## Pt-Au-Ag compound PtAuAg₁₀ in Cm, monoclinic, uniaxial strain ∥ [010]: -0.8%
PET-MAD-S 1.6 (machine-learned potential) results
strain-induced change in total energy: 0.409 meV atom⁻¹
longitudinal stress in uniaxial tension (+) or compression (−): -0.948 GPa

## ZnCdHg4S2Se4 in Cm, +3% biaxial strain in the (100) plane
Stillinger-Weber (force field) results
strain-induced change in total energy: 13.74 meV atom⁻¹
mean in-plane stress σ∥ (positive = tensile): 2.766 GPa

## CsHgTlCl₆ (cesium mercury thallium chloride) in P312, trigonal, uniaxial strain ∥ [112̄0]: +3%
PET-MAD-S 1.6 (machine-learned potential) results
strain-induced change in total energy: 0.937 meV atom⁻¹
longitudinal stress in uniaxial tension (+) or compression (−): 0.284 GPa

## Ta5C3P2 in R-3m, +1.5% uniaxial strain along [0001]
PET-OMat-S (machine-learned potential) results
strain-induced change in total energy: 1.286 meV atom⁻¹
longitudinal stress in uniaxial tension (+) or compression (−): 1.887 GPa

## Ni-Pt compound NiPt in Amm2, orthorhombic, uniaxial strain ∥ [001]: +1%
CHGNet 0.3.0 (machine-learned potential) results
strain-induced change in total energy: 0.404 meV atom⁻¹
longitudinal stress in uniaxial tension (+) or compression (−): 1.028 GPa

## U₂N₂Te in I4/mmm, tetragonal, shear strain of +5.4% between the [100] and [001] directions
PET-OMat-S (machine-learned potential) results
strain-induced change in total energy: 4.948 meV atom⁻¹
shear stress σs: 1.552 GPa

## Cu2HgSnS4 in I-42m, -3% uniaxial strain along [100]
PET-OMAD-S (machine-learned potential) results
strain-induced change in total energy: 1.914 meV atom⁻¹
longitudinal stress in uniaxial tension (+) or compression (−): -0.955 GPa

## M-Nb₂O₅, uniaxial strain ∥ [110]: -1%
r2SCAN+SOC results
strain-induced change in total energy: 1.299 meV atom⁻¹
longitudinal stress in uniaxial tension (+) or compression (−): -2.985 GPa

## AgAlS2 in Pna21, +3% uniaxial strain along [001], other dimensions held
r2SCAN results
strain-induced change in total energy: 7.023 meV atom⁻¹
longitudinal stress in uniaxial tension (+) or compression (−): 3.475 GPa

## ordered In₀.₈Ga₀.₂N in I4̄, tetragonal, +2.4% (001) biaxial strain
PBEsol results
strain-induced change in total energy: 7.404 meV atom⁻¹
mean in-plane stress σ∥ (positive = tensile): 3.333 GPa

## CeCoNiAs₂ (cerium cobalt nickel arsenide) in P4/nmm, tetragonal, uniaxial strain ∥ [110]: -3.6%
SevenNet-0 (machine-learned potential) results
strain-induced change in total energy: 4.957 meV atom⁻¹
longitudinal stress in uniaxial tension (+) or compression (−): -2.679 GPa

## Co-Ag-Cu compound Co₉AgCu₂ in P1̄, triclinic, -1.5% (001) biaxial strain
MACE-MPA-0 (machine-learned potential) results
strain-induced change in total energy: 4.290 meV atom⁻¹
mean in-plane stress σ∥ (positive = tensile): -3.971 GPa

## ordered LuSc₃Sb₀.₅As₃.₅ in Imm2, orthorhombic, uniaxial strain ∥ [010]: -2%
SG4 results
strain-induced change in total energy: 5.539 meV atom⁻¹
longitudinal stress in uniaxial tension (+) or compression (−): -4.442 GPa

## C₆H₇N₃O₃ in P2₁/c, monoclinic, -0.8% (001) biaxial strain
rVV10 results
strain-induced change in total energy: 0.137 meV atom⁻¹
mean in-plane stress σ∥ (positive = tensile): -0.306 GPa

## InGaWO₆ (indium gallium tungsten oxide) in P3̄1c, trigonal, uniaxial strain ∥ [0001]: -0.5%
PET-MAD-S 1.6 (machine-learned potential) results
strain-induced change in total energy: 0.126 meV atom⁻¹
longitudinal stress in uniaxial tension (+) or compression (−): -0.734 GPa

## AlMn₂B₂ MAB phase in Cmmm, orthorhombic, uniaxial strain ∥ [001]: +2%
CHGNet 0.3.0 (machine-learned potential) results
strain-induced change in total energy: 1.645 meV atom⁻¹
longitudinal stress in uniaxial tension (+) or compression (−): 2.755 GPa

## powellite (MoCaO₄), -0.8% (100) biaxial strain
SevenNet-0 (machine-learned potential) results
strain-induced change in total energy: 0.633 meV atom⁻¹
mean in-plane stress σ∥ (positive = tensile): -0.936 GPa

## ordered KTa₀.₅Nb₀.₅O₃ in Cm, monoclinic, [001] axis strained by +2%, remaining dimensions unchanged
PBEsol results
strain-induced change in total energy: 2.723 meV atom⁻¹
longitudinal stress in uniaxial tension (+) or compression (−): 3.147 GPa

## CoPt3GeSi3 in Pm, -0.8% biaxial strain in the (010) plane
MACE-MPA-0 (machine-learned potential) results
strain-induced change in total energy: 1.323 meV atom⁻¹
mean in-plane stress σ∥ (positive = tensile): -1.783 GPa

## rhombohedral BiBaO₃ in R3̄, rhombohedral, [0001] axis strained by -3%, remaining dimensions unchanged
SCAN+rVV10 results
strain-induced change in total energy: 9.020 meV atom⁻¹
longitudinal stress in uniaxial tension (+) or compression (−): -5.667 GPa

## Cu2ZnSi2 in C2/m, +2% biaxial strain in the (001) plane, other dimensions held
MACE-MPA-0 (machine-learned potential) results
strain-induced change in total energy: 7.668 meV atom⁻¹
mean in-plane stress σ∥ (positive = tensile): 3.876 GPa

## Ta-V-Al compound TaVAl₆ in Cmmm, orthorhombic, +2% (010) biaxial strain, out-of-plane dimension fixed
PET-OMat-S (machine-learned potential) results
strain-induced change in total energy: 11.65 meV atom⁻¹
mean in-plane stress σ∥ (positive = tensile): 5.791 GPa

## face-centered cubic Al, shear strain of +3.38% between the [001] and [110] directions
PET-OMat-S (machine-learned potential) results
strain-induced change in total energy: 1.805 meV atom⁻¹
shear stress σs: 1.022 GPa

## Zr-Fe-Co compound ZrFeCo₄ in F4̄3m, cubic, -1.2% (001) biaxial strain
CHGNet 0.3.0 (machine-learned potential) results
strain-induced change in total energy: 1.963 meV atom⁻¹
mean in-plane stress σ∥ (positive = tensile): -2.130 GPa